{"formula": "AlAsInSb", "sg": "R3m", "xc": "PET-OMAD-S (machine-learned potential)", "mean phonon thermal conductivity κph at a temperature of 300 K [W/m·K]": 14.71, "phonon thermal conductivity κph in the plane normal to c at room temperature [W/m·K]": 15.62, "lattice thermal conductivity κL along c at room temperature [W/m·K]": 12.90, "average lattice thermal conductivity of the isotopically pure crystal at room temperature [W/m·K]": 14.80}
{"formula": "Cd3In", "sg": "Pm-3m", "xc": "HSE", "density of states within about 0.2 eV of the Fermi energy [states/eV per atom]": 0.279, "mean magnitude of the group velocity on the Fermi surface [10⁵ m/s]": 15.10}
{"formula": "AgLaZn2", "sg": "F-43m", "xc": "MS-B86bl", "formation energy from the elements [eV/atom]": -0.23}
{"formula": "HfVW", "sg": "P3m1", "xc": "DFT-LDA", "density of states within about 0.2 eV of the Fermi energy [states/eV per atom]": 1.177, "mean magnitude of the group velocity on the Fermi surface [10⁵ m/s]": 2.903}
{"formula": "elemental nitrogen", "sg": "P63/mmc", "xc": "r²SCAN+D3(BJ)", "remark": "doubtful: two programs disagree under rev-vdW-DF2", "atomic volume [Å³/atom]": 20.1}
{"formula": "CuGa2AsSeS", "sg": "C2221", "xc": "r²SCAN+D3(BJ)", "formation energy from the elements [eV/atom]": -0.57}
{"formula": "AsO8VY2", "sg": "I-4m2", "xc": "r²SCAN+D3(BJ)-ATM", "electron effective mass [mₑ]": 2.14}
{"formula": "As3I4PTe4", "sg": "P3m1", "xc": "DFT-LDA", "orientationally averaged effective hole mass (harmonic average) [mₑ]": 0.378, "maximum phonon frequency at Γ (simulation cell) [cm^-1]": 262.1, "ΔE_mix vs. P3m1 TeAsI and P3m1 TePI [meV per atom]": 1.659}
{"formula": "S3Sb4SeTe2", "sg": "R3m", "xc": "HSE06+D3(BJ)", "theoretical band gap [eV]": 0.37}
{"formula": "RhV3", "sg": "Pm-3n", "xc": "r²SCAN", "remark": "doubtful: the average over energy may be far from the value at the Fermi level itself, and can even change the other way", "density of states within about 0.2 eV of the Fermi energy [states/eV per atom]": 0.654}
{"formula": "ClSbSe", "sg": "C2/m", "case": "biaxial ε∥ = +3%, (100) plane", "xc": "HSE06+D3", "maximum distance from Se to its first-shell neighbors [Å]": 2.789}
{"formula": "N2NbTi2W", "sg": "P4mm", "xc": "LDA (VWN)", "theoretical band gap [eV]": 0.00}
{"formula": "SnGe5P6", "sg": "Cm", "case": "at 1.5 GPa", "xc": "rVV10", "remark": "without LO-TO splitting", "highest Γ-point phonon frequency [cm^-1]": 354}
{"formula": "lutetium monosilicide", "sg": "Cmcm", "xc": "GGA-PBEsol", "atomic volume [Å³/atom]": 19.4}
{"formula": "Al3BMo8", "sg": "P422", "xc": "MACE-MPA-0 (machine-learned potential)", "formation energy from the elements [eV/atom]": -0.06}
{"formula": "Sc6WO12", "sg": "R-3", "case": "on the lattice of Ti6WO12", "xc": "MACE-MPA-0 (machine-learned potential)", "remark": "without LO-TO splitting", "highest Γ-point phonon frequency [cm^-1]": 919}
{"formula": "γ-CsPbI3", "sg": "Pnma", "xc": "HSE", "theoretical band gap [eV]": 3.25}
{"formula": "ReSSe", "sg": "F-43m", "xc": "HSE", "orientationally averaged effective hole mass (harmonic average) [mₑ]": 0.489}
{"formula": "ordered SnSe1.5Te0.5", "sg": "P-6m2", "xc": "HSE", "theoretical band gap [eV]": 0.00}
{"formula": "Hg6S2Se5Zn", "sg": "R3m", "case": "under +2.25% shear between [0001] and [1-100]", "xc": "PET-MAD-S 1.6 (machine-learned potential)", "energy difference ΔE with respect to the unstrained lattice [meV per atom]": 0.575, "τ [GPa]": 0.294}
{"formula": "SrCuSn3", "sg": "I4mm", "xc": "DFT-LDA", "atomic volume [Å³/atom]": 24.3}
{"formula": "MgCd3SeS3", "sg": "R3m", "xc": "GGA-PBEsol", "mean electronic dielectric constant ε∞": 5.903, "long-wavelength index of refraction (isotropic average)": 2.430}
{"formula": "NbNiPt", "sg": "C2/c", "case": "biaxial ε∥ = +1.5%, (001) plane", "xc": "PBEsol+DMFT", "largest lasting magnetic moment of any d shell in the paramagnetic regime [μ_B]": 0.097, "largest instantaneous d-shell moment m_inst [μ_B]": 1.729, "mass enhancement factor": 1.257}
{"formula": "CN5Ti6", "sg": "P-3m1", "xc": "mBEEF", "density of states within about 0.4 eV of the Fermi energy [states/eV per atom]": 0.372}